Simulation summary

Within WC, Ba3BN3 (P4/mmm) is found to have a ΔHf of -0.90 eV atom⁻¹.
Cd3Ga3Sb3SeS2 (Cm) was studied in LDA (remark: doubtful: it includes the strain energy of another functional's geometry), where its ΔHf equals -0.37 eV atom⁻¹.
Ca2LaRuO6 (P-1) was studied in SevenNet-l3i5+D3(BJ) (machine-learned potential) (remark: not the ground state; doubtful), where its ΔHf equals -2.43 eV atom⁻¹.
ZrSn6 intermetallic (Fm-3m) was studied in MACE-MPA-0 (machine-learned potential), where its ΔHf equals -0.04 eV atom⁻¹.
Zr3Au3Cu2 intermetallic (P-62m) was studied in HSE06, where its ΔHf equals -0.36 eV atom⁻¹.
Ga6As5Sb (P-4m2) was studied in r2SCAN, where its ΔHf equals -0.40 eV atom⁻¹.
Within PBEsol, AgCu2 (Immm) is found to have a ΔHf of 0.09 eV atom⁻¹.
Within vdW-DF-cx, Fe2Co3Si (iron cobalt silicide) (P-3m1) (remark: doubtful: it includes the strain energy of another functional's geometry) is found to have a ΔHf of -0.25 eV atom⁻¹.